HSE06 hybrid DFT predicts that In4AgNi [P4/mmm] has an electronic DOS in a window of about ±0.2 eV centered on the Fermi energy of 0.301 states/eV per atom.

r²SCAN+rVV10+SOC predicts that BiZn2Pb2SbF2 [P4mm] has an electronic DOS in a window of about ±0.2 eV centered on the Fermi energy of 0.271 states/eV per atom.

r2SCAN meta-GGA predicts that GdSnN [P4/nmm] (at 0.5 GPa) has an electronic DOS in a window of about ±0.2 eV centered on the Fermi energy of 0.461 states/eV per atom, a spin polarization near E_F of 27.68 % and a maximum atom-resolved spin moment of 6.875 μ_B.

DFT-LDA gives InCoMn2 [F-43m] (under biaxial strain of -0.5% in the (111) plane) (remark: not the ground state) an electronic DOS in a window of about ±0.2 eV centered on the Fermi energy of 0.897 states/eV per atom, a mean Fermi velocity ⟨v_F⟩ of 2.622 10⁵ m/s, a spin polarization near E_F of -39.35 % and a maximum atom-resolved spin moment of 3.273 μ_B.

DFT (PBEsol) gives SnScMg2 [P4/mmm] (at a pressure of 2 GPa) an electronic DOS in a window of about ±0.2 eV centered on the Fermi energy of 0.367 states/eV per atom and a mean Fermi velocity ⟨v_F⟩ of 6.445 10⁵ m/s.

DFT (PBEsol) predicts that Zn3Ti [P4/mmm] has an electronic DOS in a window of about ±0.2 eV centered on the Fermi energy of 0.537 states/eV per atom, a Drude plasma energy ħω_p averaged over directions of 5.558 eV, a Drude plasma frequency for light polarized in the basal plane of 5.881 eV, an unscreened plasma frequency along c of 4.849 eV, a (ρλ)_avg over directions of 9.686 10⁻¹⁶ Ω m² and an ab-plane ρ × λ of 8.443 10⁻¹⁶ Ω m².

HSE06 hybrid DFT predicts that CuMo3 [Pm-3n] (lattice parameters set to Mo3Al values) (remark: doubtful: the average over energy may be far from the value at the Fermi level itself, and can even change the other way) has an electronic DOS in a window of about ±0.2 eV centered on the Fermi energy of 0.709 states/eV per atom.

OFR2 gives AlMoNb4 [P4/mmm] an electronic DOS in a window of about ±0.2 eV centered on the Fermi energy of 0.581 states/eV per atom.

r2SCAN meta-GGA gives Al3GaN2Sb2 [P3m1] an electronic DOS in a window of about ±0.2 eV centered on the Fermi energy of 0.209 states/eV per atom.

DFT (PBEsol) gives MgPd2Ga [Fm-3m] an electronic DOS in a window of about ±0.2 eV centered on the Fermi energy of 0.394 states/eV per atom, a mean Fermi velocity ⟨v_F⟩ of 8.621 10⁵ m/s, a Voigt–Reuss–Hill shear modulus of 31.24 GPa, a Young's modulus (Voigt–Reuss–Hill average) of 87.22 GPa, a single-crystal elastic constant C11 of 149.3 GPa and a single-crystal elastic constant C12 of 135.0 GPa.

DFT (PBEsol) predicts that C40 VSi2 [P6422] has an electronic DOS in a window of about ±0.2 eV centered on the Fermi energy of 0.587 states/eV per atom.

r2SCAN meta-GGA gives Rh2Pd [P-3m1] an electronic DOS in a window of about ±0.2 eV centered on the Fermi energy of 1.615 states/eV per atom, a mean Fermi velocity ⟨v_F⟩ of 3.577 10⁵ m/s, a Drude plasma energy ħω_p averaged over directions of 7.569 eV, a Drude plasma frequency for light polarized in the basal plane of 7.922 eV, an unscreened plasma frequency along c of 6.808 eV and a (ρλ)_avg over directions of 4.426 10⁻¹⁶ Ω m².

WC gives Zr4GaSnN2 [P-6m2] an electronic DOS in a window of about ±0.2 eV centered on the Fermi energy of 0.452 states/eV per atom.

HSE06 hybrid DFT gives InPt2Sr2Si [P4mm] an electronic DOS in a window of about ±0.2 eV centered on the Fermi energy of 0.585 states/eV per atom.

DFT (PBEsol) predicts that Zn2Ni2Ge [P-3m1] has an electronic DOS in a window of about ±0.2 eV centered on the Fermi energy of 0.433 states/eV per atom, a Voigt–Reuss–Hill shear modulus of 59.44 GPa, a Young's modulus (Voigt–Reuss–Hill average) of 156.3 GPa, a single-crystal elastic constant C11 of 228.9 GPa, a single-crystal elastic constant C12 of 118.0 GPa and a single-crystal elastic constant C13 of 83.17 GPa.

DFT (PBEsol) predicts that RuMn4Ta [F-43m] (under biaxial strain of -1% in the (111) plane) has an electronic DOS in a window of about ±0.2 eV centered on the Fermi energy of 0.937 states/eV per atom, a total energy per atom referenced to zero strain of 4.057 meV per atom and an average in-plane stress (tensile positive) of -5.518 GPa.